First-principles data

ZrGa2 (space group Cmmm) by r2SCAN => Δa/a (%) per 1% ΔV/V 0.31, axial strain εb (%) at a volume strain of 1% 0.38, Δc/c (%) per 1% ΔV/V 0.31
Ag3ScF6 (space group P6322) by r2SCAN => Δa/a (%) per 1% ΔV/V 0.71, Δc/c (%) per 1% ΔV/V -0.42